According to PET-OMat-S (machine-learned potential), WV₃O₈ (space group #65) (+2% biaxial strain in the (001) plane, other dimensions held) has a strain energy of 10.58 meV atom⁻¹ and an average in-plane stress (tensile positive) of 7.317 GPa. According to r2SCAN meta-GGA, La2Pd3CuGa4 (space group P-4m2) (-2.4% uniaxial strain along [100]) (remark: doubtful) has a strain energy of 3.286 meV atom⁻¹. At the DFT-LDA level, TiSiGe (space group #43) (+1% uniaxial strain along [100]) (remark: doubtful) shows a strain energy of 0.955 meV atom⁻¹. According to DFT (PBEsol), MgRhCo₂C (space group #123) (+0.75% biaxial strain in the (001) plane) has a strain energy of 1.777 meV atom⁻¹ and an average in-plane stress (tensile positive) of 3.440 GPa.